formula & space group & method & volume [Å³/atom] \\
\hline
tetragonal CeKTe4 & P4/nbm & r2SCAN+rVV10 & 35.0 \\